Simulation summary

## Q³ α-cristobalite SiO2(101) surface (4.9 SiOH nm⁻²), band of the Ru-C stretch of CH bonded to two C and Ru (mixed with the skeletal bend at CH bonded to two C and Ru; one mode per cell) at the reacting site after the step Ru(chd)(CO)3 → Ru(chd)(CO)2* + CO (chd = 1,3-cyclohexadiene), 1.6 nm² cell
GGA-PBEsol results
remark: not checked against measurements; the product may have lower forms; less sure, as it couples to atoms that were held
IIR per cell (E ⊥ surface): 1.2 km/mol